Calculated properties

* clean 2×1-reconstructed Si(001) surface, band of the rock of SiH3 bonded to Ge (2 modes per cell) at the reacting site after the step SiH4(g) → SiH3* + H* (at neighbouring atoms of two dimers in one row (bare Si and bare Ge)), 2.4 nm² cell: rev-vdW-DF2 (remark: the product may have lower forms) harmonic wavenumber (intensity-weighted mean) 488 cm-1
* 4H-silicon carbide (space group P6<sub>3</sub>mc), aluminum-hydrogen pair (Al<sub>Si</sub>–H<sub>i</sub>), 4H polytype, charge 0, Cs symmetry, local vibrational mode: the 2nd highest of 4, a bend or wag of H across its bond to C: RPBE at r²SCAN's lattice harmonic wavenumber 1381 cm-1
* AlN(10-10), with one NH2 on each top Al and one H on each top N, band of the Al-N stretch of NH2 bonded to Al (mixed with the motion of the slab's own bonds; one mode per cell) at the reacting site after the step N-H* + Hf(NEtMe)4 → N-Hf(NEtMe)3* + HNEtMe, 0.9 nm² cell: rev-vdW-DF2 (remark: the product may have lower forms) harmonic wavenumber 702 cm-1
* zincite (zinc oxide), aluminum-nitrogen pair (AlZn–NO), charge 0, Cs symmetry, local vibrational mode: the 2nd highest of 9: PBEsol at r²SCAN's lattice (remark: its lab check passed, but had no case like this) harmonic wavenumber 634 cm-1
* a-InGaZnO<sub>4</sub> terminated by OH at an areal density of 6.9 nm⁻², band of the bend of OH bonded to two Zn (mixed with the Ga-O stretch of OH bonded to Ga; the 3rd highest in wavenumber of 3 such; one mode per cell), 1.2 nm² cell: r²SCAN+rVV10 (remark: such values missed their lab check in r2SCAN+rVV10; one small patch, and a learned potential made the glass) harmonic wavenumber 614 cm-1
* β-silicon nitride, magnesium-hydrogen pair (Mg<sub>Si</sub>–H<sub>i</sub>), charge 0, Cs symmetry, further mode above the host's phonon bands: the highest of 2, largest on an N with 2 Si and 1 Mg as neighbours: r²SCAN harmonic wavenumber 1203 cm-1
* α-cristobalite SiO<sub>2</sub>(101) surface with 4.9 single silanol groups per nm², band of the bend of OH bonded to Si (the lower in wavenumber of 2 such; one mode per cell) at the reacting site after the step O-H* + SiH3(NiPr2) → O-SiH3* + HNiPr2, 1.6 nm² cell: r²SCAN+rVV10 (remark: such values missed their lab check in r2SCAN+rVV10; the product may have lower forms; less sure, as it couples to atoms that were held) harmonic wavenumber 850 cm-1, harmonic wavenumber with D in place of H 625 cm-1
* diamond-cubic germanium (space group Fd-3m), phosphorus-hydrogen pair (P<sub>Ge</sub>–H<sub>i</sub>), at the measured lattice, charge 0, C3v symmetry, local vibrational mode: the 3rd highest of 4, 2-fold degenerate: r²SCAN (remark: the structure may be metastable in r2SCAN) harmonic wavenumber 340 cm-1, harmonic wavenumber (64-site cell, one k-point) 336 cm-1
* wurtzite gallium nitride (space group P6<sub>3</sub>mc), calcium-phosphorus pair (CaGa–PN), charge +1, C1 symmetry, local vibrational mode: the highest of 3, in a phonon gap: RPBE at r²SCAN's lattice (remark: its lab check passed, but had no case like this) harmonic wavenumber 486 cm-1
* gaseous ZrO2⁻, doublet, anion of: zirconium dioxide: ωB97X-D3(BJ) harmonic wavenumber (mode 1 of 3 in ascending order) 286 cm-1, harmonic wavenumber (mode 2 of 3 in ascending order) 827 cm-1, harmonic wavenumber (mode 3 of 3 in ascending order) 906 cm-1
* alpha-alumina, carbon-zinc pair (CAl–ZnAl), charge 0, C1 symmetry, local vibrational mode: the 3rd highest of 3, mostly of atoms other than the defect's C: r²SCAN (remark: its lab check passed, but had no case like this) harmonic wavenumber 1050 cm-1
* gaseous SiHF⁻, doublet, anion of: fluorosilylene: ωB97X-D3(BJ) harmonic wavenumber (mode 1 of 3 in ascending order) 662 cm-1, harmonic wavenumber (mode 2 of 3 in ascending order) 809 cm-1, harmonic wavenumber (mode 3 of 3 in ascending order) 1831 cm-1